At the MS-PBEl level, Si on the N site (site 1 of 3) in YSc₃In₂N₆ (space group C2) (sublattice concentration 1/18) (remark: doubtful: it includes the strain energy of another functional's geometry) shows an energy of substitution of 5.22 eV.

At the hybrid DFT (HSE06) level, Bi on the P site in CdSnPAs (space group P1) (sublattice concentration 1/10) (remark: doubtful: it includes the strain energy of another functional's geometry) shows an energy of substitution of 0.73 eV.

According to hybrid DFT (HSE06), W on the Hf site in Mg₂HfIn (space group P4/mmm) (sublattice concentration 1/8) has an energy of substitution of 2.31 eV.

According to DFT (PBEsol), S on the N site in K₃N (space group P6₃/mcm) (sublattice concentration 1/6) has an energy of substitution of -4.40 eV.